First-principles data

Calculations on a 4-layer stack of BN in Ab Bc Ab Bc stacking (sites lettered from the bottom, anions in capitals, doped by two symmetric gates, carriers at 300 K, atoms held fixed) with DFT-LDA (remark: not checked against measurements; rough if the carriers fill a light pocket) yield an electron chemical potential referenced to the valence band maximum (VBM) at a hole density p_2D = 3×10¹³ cm⁻² of -1 meV, an electron chemical potential referenced to the valence band maximum (VBM) at a hole density p_2D = 1×10¹³ cm⁻² of 33 meV and an electron chemical potential referenced to the valence band maximum (VBM) at a hole density p_2D = 0.3×10¹³ cm⁻² of 63 meV.
With rev-vdW-DF2, we obtain for the band of the bend of CH bonded to three C (mixed with the umbrella of CH3 bonded to Si; 7 modes per cell) at the reacting site after the step C-H* + SiMe3(NMe2) → C-SiMe3* + HNMe2 on diamond(111) with 1 ML of H (one on each surface C atom) (0.9 nm² surface cell) (remark: the product may have lower forms) an ω_harm (intensity-weighted mean) of 1237 1/cm.